r2SCAN run on trirutile zinc tantalate finished: polaron mass for holes = 4.4 m_e
r2SCAN run on BiCaO2Cl [P21/m] finished: polaron mass for holes = 5.4 m_e
r2SCAN run on Ho2Te4O11 [C2/c] finished: polaron mass for holes = 7.0 m_e
r2SCAN+rVV10 and r2SCAN run on CuLaBaSe2S [Cmcm] finished: polaron mass for holes = 1.4 m_e
r2SCAN+rVV10 and r2SCAN run on Ag2IF·H2O [P21] finished: polaron mass for holes = 1.9 m_e
r2SCAN+rVV10 and r2SCAN run on Al2Cu2Te3Se [C2] finished: polaron mass for holes = 0.46 m_e
r2SCAN run on ThPr2S5 [Pnma] finished: polaron mass for holes = 1.2 m_e
r2SCAN run on low-temperature argyrodite Li6AsS5I finished: polaron mass for holes = 3.4 m_e
r2SCAN run on VGa3O7 [R3m] finished: polaron mass for holes = 5.9 m_e
r2SCAN run on ZnMgO2 [Pna21] finished: polaron mass for holes = 9.5 m_e
r2SCAN run on ZnMgS2 [Pmn21] finished: polaron mass for holes = 1.7 m_e
r2SCAN+rVV10 and r2SCAN run on Y2Se3 [Fddd] finished: polaron mass for holes = 1.2 m_e
r2SCAN run on ZnCdS2 [I-42d] finished: polaron mass for holes = 1.1 m_e
r2SCAN run on Al3CuSe5 [P1] finished: polaron mass for holes = 2.0 m_e
r2SCAN+rVV10 and r2SCAN run on CaSr2BaTe4 [P2/m] finished: polaron mass for holes = 0.82 m_e
r2SCAN+rVV10 and r2SCAN run on Cd4SeS3 [Pmn21] finished: polaron mass for holes = 1.5 m_e